Simulation summary

- LaOF (F-43m): HSE06+BSE (remark: doubtful) binding energy of the first direct exciton 1.201 eV, optical gap (lowest bright exciton) 5.535 eV, RI at 589 nm (incl. excitons) 1.968
- Cs$_{2}$F$_{6}$InLi (P$\bar{3}$m1), +2.25% shear strain between [11-20] and [0001]: HSE06+BSE binding energy of the first direct exciton 2.288 eV, optical gap (lowest bright exciton) 5.811 eV, RI at 589 nm (incl. excitons) 1.546
- F$_{2}$H$_{3}$ (P1), at 3 GPa: HSE06+BSE binding energy of the first direct exciton 2.597 eV, optical gap (lowest bright exciton) 8.393 eV, RI at 589 nm (incl. excitons) 1.400
- KNbO$_{3}$ (Amm2), +2.4% biaxial strain in the (001) plane: HSE06+BSE binding energy of the first direct exciton 0.538 eV, optical gap (lowest bright exciton) 3.753 eV, RI at 589 nm (incl. excitons) 2.372; vs measured: unstrained KNbO3 (Amm2): refractive index = 2.33 (at 633 nm)